Q: What does HSE06@PBE give for SrMgSe2 (space group R-3m) (under -1.5% of biaxial strain in the (0001) plane ({111} on the underlying cubic axes))?
A: The calculated max. energy gap near E<sub>F</sub> is 3.353 eV and the calculated E<sub>gap</sub> (HOMO-LUMO) is 3.353 eV.

Task: estimate the GGA-PBEsol result for monoclinic Y<sub>2</sub>AlSnSi<sub>2</sub>(010) surface (space group C2/m, no. 12) (4.2 Å film).
Answer: average distance from each atom to its closest neighbor 2.665 Å, distance between the top and bottom atomic planes of the slab 2.884 Å and minimum nearest-neighbour distance 2.490 Å

Task: estimate the GGA-PBEsol result for the (0001) surface of hcp Pb (space group P63/mmc) (14.6 Å film).
Answer: N(E) within ~0.2 eV of E<sub>F</sub> 0.687 states/eV per atom

Q: What does GGA-PBE give for cubic PdCd<sub>3</sub>(111) surface (space group Pm-3m, no. 221) (9.6 Å film) (remark: doubtful: it includes the strain energy of another functional's geometry)?
A: The γ<sub>surf</sub> is 0.50 J/m^2.

Task: estimate the GGA-PBEsol result for orthorhombic PtPd<sub>3</sub>Ni<sub>2</sub>Si<sub>3</sub>(010) surface (space group Amm2, no. 38) (21.1 Å film).
Answer: γ<sub>surf</sub> 2.14 J/m^2

Q: What does GGA-PBEsol give for I at a substitutional site in orthorhombic selenium (space group Pbam, no. 55) (3.12% I) (remark: doubtful)?
A: The N(E) within ~0.4 eV of E<sub>F</sub> is 0.434 states/eV per atom.

Q: What does optB86b-vdW give for Pb substituting for Al (site 1 of 3) in Al3GaO6 (space group Cm) (1 in 9) (remark: doubtful: it includes the strain energy of another functional's geometry)?
A: The substitution energy is 7.08 eV.

Q: What does GGA-PBE give for Sn-site Ga in trigonal SnSi<sub>2</sub>Ge<sub>3</sub> (space group P3m1, no. 156) (1 in 4)?
A: The N(E) within ~0.4 eV of E<sub>F</sub> is 0.095 states/eV per atom.